DFT results

[r2SCAN+rVV10] Tl₃VO₄ (thallium(I) orthovanadate) (Imm2), (010) slab: surface energy per unit area = 0.42 J m-2
[DFT-r2SCAN] Ta₄RhPt₇(101̄) surface (C2): surface energy per unit area = 1.94 J m-2